Simulation summary

tetragonal Al2Cu3Pd4 (space group I4/mmm) | DFT-PBEsol | ΔHf: -0.5 eV/atom
monoclinic Ge2SeS2 (space group Cc) | hybrid DFT (HSE06) | computed lowest direct bandgap: 2.50 eV
SrFeSbO5 (space group C2/c) | hybrid DFT (HSE06) | computed lowest direct bandgap: 3.98 eV | bandgap calculated with spin–orbit coupling (SOC): 3.98 eV
monoclinic RuCa2Ge2 (space group C2/m) | DFT (r2SCAN) | elastic shear modulus: 41 GPa | elastic modulus (E): 101 GPa
rhombohedral MnMgO3 (space group R-3) | hybrid DFT (HSE06) (remark: without scattering by spins) | 300 K lattice thermal conductivity (LTC) along a from the Peierls–Boltzmann equation using HSE06: 23.51 W m⁻¹ K⁻¹ | HSE06 phonon thermal conductivity in the b direction at 300 K from Boltzmann transport theory: 23.51 W m⁻¹ K⁻¹ | component of the lattice thermal conductivity tensor along c at 300 K (DFT-HSE06, BTE): 16.74 W m⁻¹ K⁻¹ | average isotopically pure lattice thermal conductivity at 300 K (BTE, HSE06): 21.53 W m⁻¹ K⁻¹ | BTE-calculated κ_latt in the direction of easiest heat flow at 300 K (DFT-HSE06): 23.51 W m⁻¹ K⁻¹
tetragonal Co2BiO6 (space group P42/mnm) | DFT (r2SCAN) | largest local moment: 1.22 μ_B | magnetization: 0.35 T | magnitude of the spin polarisation P at the Fermi energy: 6 % | min(E_non-FM) − EFM: 28 meV per magnetic atom
MgTiIn2 (space group P4/mmm), (103) surface | r²SCAN+rVV10 | work function φ: 4.1 eV
tetragonal In2AgAsTe2 (space group I-4m2) | DFT (r2SCAN) | MFP below which phonons contribute 50% of κ_lat at 300 K (r²SCAN, BTE): 37.9 nm | 4ph scattering rate Γ_4ph normalised by the total rate for heat-carrying modes at 300 K (BTE with r2SCAN force constants): 26.4 %
LiV3O6 (space group R3) | HSE06, on the structure from r²SCAN+U | high-frequency relative permittivity: 5.92
hexagonal InSc2Te (space group P63/mmc) | DFT (r2SCAN) | computed band gap: 0.0 eV
spinel CdY2Te4 (space group Fd-3m) | DFT (r2SCAN) | computed band gap: 0.4 eV
monoclinic SnCu2Se2S (space group Cc), temperature: 300 | DFT (r2SCAN) | 4ph scattering rate Γ_4ph normalised by the total rate for heat-carrying modes at 300 K (BTE with r2SCAN force constants): 12.8 % | MFP below which phonons contribute 50% of κ_lat at 300 K (r²SCAN, BTE): 136.5 nm